Computed values

At the ωB97M-V/SMD//B3LYP-D4 level, the aqueous cleavage of the Ge-H bond of GeH2(GeH3)-H (a cluster model of germanium) by OH⁻ with N(CH3)4⁺ (3 further explicit waters, etchant at 1 mol/L, its parts already together, direct path with no adduct) (remark: this method missed its lab check; no saddle was found, so a constrained structure stands in for it) shows a G_rel of the first TS (Ge-O forming, Ge-H breaking) at 25 °C, referenced to the free reactants of 111.0 kJ mol⁻¹.
According to ωB97M-V/SMD//B3LYP-D4, the aqueous cleavage of the Ge-O bond of Ge(GeH3)3-OGeH3 (a cluster model of germanium's native oxide) by HF with H3O⁺ (3 extra explicit H2O, [preassociated etchant] = 1 M, associative mechanism) (remark: this method missed its lab check) has a Gibbs energy of activation for TS1 measured from the separated reactants (Ge-F formation and H transfer, 25 °C) of 8.9 kJ mol⁻¹, a ΔG of the adduct intermediate with respect to the separate reactants at 25 °C of -1.4 kJ mol⁻¹ and a G_rel of the product complex (25 °C, reference: infinitely separated reactants) of -6.4 kJ mol⁻¹.
According to LC-ωPBE-D3(BJ)/SMD//B3LYP-D4, the reaction in which H2O2 in water oxidizes the gallium–phosphorus bond of the GaP model cluster GaCl2(H2O)-PH2 (stepwise oxidative pathway, 1 M etchant, 3 added explicit waters) (remark: this method missed its lab check; includes the metal's uptake of water; the metal may hold too few waters) has a ΔG‡ of the first step (H transfer) measured from the separated reactants at 25 °C of 50.6 kJ mol⁻¹, a Gibbs energy of the first intermediate relative to the separated reactants, with the bond whole and no new group other than water on the metal, 25 °C of 11.8 kJ mol⁻¹, a G(TS2) − G(separated reactants) at 25 °C (TS2: Ga–O formation + 3 H transfers) of 55.1 kJ mol⁻¹, a relative free energy of the bond-intact second intermediate bearing a new non-aqua ligand on the metal (25 °C, sum of isolated reactants set to zero) of 12.2 kJ mol⁻¹ and a free-energy level of the third transition state relative to the separated reactants, P-O bond making with Ga-P and O-O scission and H transfer, 25 °C of 115.2 kJ mol⁻¹.
At the r2SCAN-D4/SMD//B3LYP-D4 level, the Ge-Ge bond-breaking attack of HF2⁻(aq) on the Ge(OH)F2-GeH3 cluster model of germanium (3 extra explicit H2O, [etchant] = 1 M, associative pathway) (remark: this method missed its lab check; no saddle was found, so a constrained structure stands in for it) shows a ΔG of TS1 for Ge-F bond formation at 25 °C with respect to the separate reactants of 21.5 kJ mol⁻¹.
At the r2SCAN-D4/SMD//B3LYP-D4 level, the aqueous cleavage of the Si-O bond of Si-OH at a corner of the cube Si8O12, whose other corners bear H (a cluster model of SiO2) by HF (3 extra explicit H2O, [etchant] = 1 M, associative pathway) (remark: this method missed its lab check) shows a free energy of TS1 with respect to the isolated reactants at 25 °C (Si–F formation with 2 H transfers) of 50.8 kJ mol⁻¹, a free-energy difference at 25 °C (first intermediate, an adduct, minus separated reactants) of 50.0 kJ mol⁻¹, a Gibbs free energy change from the isolated reactants to the second transition state (involving 2 H transfers) at 25 °C of 53.2 kJ mol⁻¹, a second-intermediate free energy referenced to the free reactants (adduct, 25 °C) of 45.8 kJ mol⁻¹ and a G_rel of the product complex (25 °C, reference: infinitely separated reactants) of 20.0 kJ mol⁻¹.
At the r2SCAN-D4/SMD//B3LYP-D4 level, the aqueous oxidation of the Si-H bond of Si(SiH3)3-H (a cluster model of silicon) by HO2⁻ (1 further explicit water, etchant at 1 mol/L, multistep oxidation) (remark: this method missed its lab check; in ωB97M-V/SMD it lies below a neighboring minimum, so is no barrier from that side; with so few waters the separated reactants lie too high, so the etchant seems too reactive) shows a ΔG of TS1 for Si-O bond formation at 25 °C with respect to the separate reactants of 25.3 kJ mol⁻¹.
At the r2SCAN-D4/SMD//B3LYP-D4 level, the aqueous cleavage of the Hf-O bond of Hf(OH)3-OHf(OH)3 (a cluster model of HfO2) by H3PO4 (1 further explicit water, etchant at 1 mol/L, a path on which the metal first binds the new group) (remark: this method missed its lab check; in ωB97M-V/SMD it lies below a neighboring minimum, so is no barrier from that side; includes the metal's uptake of water; the metal may hold too few waters; forms with a further bridge, which can be much lower, were left out) shows a ΔG of TS1 for Hf-O bond formation at 25 °C with respect to the separate reactants of -55.8 kJ mol⁻¹.
According to r2SCAN-D4/SMD//B3LYP-D4, the aqueous oxidation of the Ge-H bond of Ge(GeH3)(OH)2-H (a cluster model of germanium) by H2O2 (3 further explicit waters, etchant at 1 mol/L, multistep oxidation) (remark: this method missed its lab check; in ωB97M-V/SMD it lies below a neighboring minimum, so is no barrier from that side) has a free energy of TS1 with respect to the isolated reactants at 25 °C (Ge–O formation with 2 H transfers) of 63.1 kJ mol⁻¹.